AlSr4Ge3 (Pmm2, no. 25) | r²SCAN | ΔHf: -0.63 eV atom⁻¹
Rb2BaAs2O6 (C2/m) | r²SCAN | ΔHf: -1.98 eV atom⁻¹
MnBiLi3O6 (C2, no. 5) | r2SCAN+U | ΔHf: -1.78 eV atom⁻¹
MnPbK2Cl6 (C2/m, no. 12) | r2SCAN+U+rVV10 | ΔHf: -1.79 eV atom⁻¹
manganese(III) carbonate (Mn2(CO3)3) (P-1, no. 2) | r2SCAN+U | ΔHf: -1.62 eV atom⁻¹
Ag2Sr6S (P21/c, no. 14) | r²SCAN | ΔHf: -0.62 eV atom⁻¹
InZnBa2N (P21/m, no. 11) | r2SCAN+rVV10 | ΔHf: -0.51 eV atom⁻¹
Rh4Tb5Ge10 (P4/mbm, no. 127) | r²SCAN | ΔHf: -0.87 eV atom⁻¹